revTPSS run on Co2CuAl (Pmmm), on the lattice of Ta2CuAl (remark: doubtful) finished: Fermi-surface average of vF = 2.859 10⁵ m/s
PW91 run on β-CoAl (remark: doubtful) finished: Fermi-surface average of vF = 2.931 10⁵ m/s
r²SCAN+SOC run on ordered Al0.5Ga0.5Bi (P4/mmm) (remark: doubtful) finished: Fermi-surface average of vF = 7.815 10⁵ m/s
DFT (LDA) run on Zr3Y (Pm-3m) finished: Fermi-surface average of vF = 3.598 10⁵ m/s
PBEsol+SOC run on ZrHgNSb (P3m1), constrained to the HgTiNSb lattice finished: Fermi-surface average of vF = 2.705 10⁵ m/s
DFT (PBEsol) run on AgCo (P-6m2), on the lattice of RhCo finished: Fermi-surface average of vF = 2.892 10⁵ m/s, largest local magnetic moment (spin contribution) = 1.623 μ_B
DFT (PBEsol) run on GaInNSb (R3m), (0001) in-plane biaxial strain of +2.4% (remark: doubtful) finished: Fermi-surface average of vF = 4.064 10⁵ m/s, strain energy Es = 9.195 meV per atom
DFT (LDA) run on moncheite (platinum ditelluride) (remark: doubtful) finished: Fermi-surface average of vF = 5.252 10⁵ m/s
PW91 run on dhcp aluminum (remark: doubtful) finished: Fermi-surface average of vF = 12.56 10⁵ m/s
DFT (PBE) run on Al3Cu (R-3m) (remark: doubtful) finished: Fermi-surface average of vF = 9.192 10⁵ m/s
SCAN run on AgAl3 (P4/mmm) (remark: doubtful) finished: Fermi-surface average of vF = 11.30 10⁵ m/s
DFT (PBE) run on SnCuAu2 (P3m1) (remark: doubtful) finished: Fermi-surface average of vF = 8.613 10⁵ m/s